First-principles data

* m-ZrO2, Te_O, on the O site with 3 Zr neighbours at a mean 2.09 Å, net spin 0 μB at charge 0 and 1 μB at charge -1: HSE (remark: the host also self-traps holes; such values missed their lab check) emission FWHM at 0 K for hole capture in charge state -1 0.51 eV
* 4H-SiC, Cl_C–v_C center, on the hexagonal site of C and the hexagonal site of C, net spin 0 μB at charge +1 and 1 μB at charge 0: HSE (remark: such values missed their lab check) emission FWHM at 0 K for hole capture in charge state 0 0.48 eV
* monoclinic HfO2 (P21/c), Sr_Hf–H_i center, net spin 1 μB at charge 0 and 0 μB at charge -1: HISS (remark: one charge is never the lowest (negative U); such values missed their lab check) luminescence band width at 0 K for capture of an electron by the defect with charge 0 0.65 eV
* monoclinic Ga2O3, Ni_Ga, on the Ga site with 6 O neighbours at a mean 2.00 Å, net spin 1 μB at charge 0 and 2 μB at charge -1: DD-r2SCAN (remark: the host also self-traps holes; such values missed their lab check) emission FWHM at 0 K for hole capture in charge state -1 0.51 eV
* zinc-blende SiGe (F-43m), Hg on Si's site, an ordered alloy, net spin 2 μB at charge 0 and 1 μB at charge -1: DD-r2SCAN (remark: the spin is unsure; such values missed their lab check) luminescence band width at 0 K for capture of an electron by the defect with charge 0 0.07 eV, emission FWHM at 0 K for hole capture in charge state -1 0.06 eV
* GaN, K_Ga, net spin 1 μB at charge +1 and 2 μB at charge 0: HISS (remark: the spin is unsure; may be a broken-symmetry spin state; such values missed their lab check) luminescence band width at 0 K for capture of an electron by the defect with charge +1 0.43 eV
* zinc-blende GaAs (F-43m), Pt on Ga's site, net spin 1 μB at charge 0 and 0 μB at charge -1: HSE (remark: the spin is unsure; a lower electronic state was found; such values missed their lab check) luminescence band width at 0 K for capture of an electron by the defect with charge 0 0.09 eV, emission FWHM at 0 K for hole capture in charge state -1 0.11 eV
* Ge, Au_Ge, net spin 1 μB at charge 0 and 0 μB at charge -1: HISS (remark: the spin is unsure; such values missed their lab check) luminescence band width at 0 K for capture of an electron by the defect with charge 0 0.09 eV, emission FWHM at 0 K for hole capture in charge state -1 0.04 eV
* InGaZnO4 (P2/m), interstitial O, with its cations ordered, net spin 1 μB at charge -1 and 0 μB at charge -2: r²SCAN (remark: one charge is never the lowest (negative U); such values missed their lab check) emission FWHM at 0 K for hole capture in charge state -2 0.36 eV
* β-Si3N4, B_Si–H_i center, net spin 1 μB at charge -1 and 0 μB at charge -2, in a metastable form at charge -1: HSE (remark: it has rearranged away from the named sites; one charge is never the lowest (negative U); the pair isn't bound at some charges; such values missed their lab check) luminescence band width at 0 K for capture of an electron by the defect with charge -1 0.69 eV
* ordered Hf0.5Zr0.5O2 (Pc), Co_Hf, net spin 5 μB at charge 0 and 4 μB at charge -1: r²SCAN (remark: the same atoms are lower as another defect; the spin is unsure; such values missed their lab check) luminescence band width at 0 K for capture of an electron by the defect with charge 0 0.47 eV
* α-quartz SiO2, Pt_Si, net spin 1 μB at charge -1 and 0 μB at charge -2, in a metastable form at charge -2: DD-r2SCAN (remark: such values missed their lab check) luminescence band width at 0 K for capture of an electron by the defect with charge -1 0.60 eV, emission FWHM at 0 K for hole capture in charge state -2 0.58 eV
* Si, C_Si–v_Si center, net spin 1 μB at charge +1 and 0 μB at charge 0: HISS (remark: the spin is unsure; may be a broken-symmetry spin state; such values missed their lab check) emission FWHM at 0 K for hole capture in charge state 0 0.08 eV
* alpha-Al2O3 (R-3c), interstitial Ru, net spin 2 μB at charge +4 and 1 μB at charge +3: DD-r2SCAN (remark: the same atoms are lower as another defect; it has rearranged away from the named sites; an unsure charge correction; such values missed their lab check) luminescence band width at 0 K for capture of an electron by the defect with charge +4 0.73 eV
* bixbyite In2O3 (Ia-3), Cu on In's site, on the In site with 6 O neighbours at a mean 2.18 Å, net spin 2 μB at charge 0 and 1 μB at charge -1, in a metastable form at charge -1: DD-r2SCAN (remark: the host also self-traps holes; such values missed their lab check) emission FWHM at 0 K for hole capture in charge state -1 0.46 eV
* Si2N2O (Cmc21), v_Si, net spin 1 μB at charge -1 and 0 μB at charge -2, in a metastable form at charge -1: HSE (remark: one charge is never the lowest (negative U); such values missed their lab check) luminescence band width at 0 K for capture of an electron by the defect with charge -1 0.69 eV
* zinc-blende InP (F-43m), interstitial H, net spin 1 μB at charge 0 and 0 μB at charge -1, in a metastable form at charge 0: HSE (remark: one charge is never the lowest (negative U); such values missed their lab check) luminescence band width at 0 K for capture of an electron by the defect with charge 0 0.17 eV
* hexagonal La2O3 (P-3m1), Al on La's site, net spin 1 μB at charge +1 and 0 μB at charge 0: HISS (remark: such values missed their lab check) luminescence band width at 0 K for capture of an electron by the defect with charge +1 0.49 eV